DFT results

Within HSE06, TiK2Br6 (Fm-3m) is found to have a calculated lowest direct bandgap of 2.56 eV.
chalcopyrite AlCuS2 was studied in HSE06, where its calculated lowest direct bandgap equals 3.16 eV. Experimentally, it has a band gap of 3.49 eV (chalcopyrite, direct).